First-principles data

1. Si(110) surface with each topmost Si atom capped by one hydrogen atom, reaction Si-H* + Hf(MeCp)2Me(OMe) → Si-Hf(MeCp)2(OMe)* + CH4 (Hf(MeCp)2Me(OMe) = methoxo(methyl)bis(methylcyclopentadienyl)hafnium), in-plane cell area 1.25 nm²: r2SCAN+rVV10 length of the new Hf-Si bond in the product 3.04 Å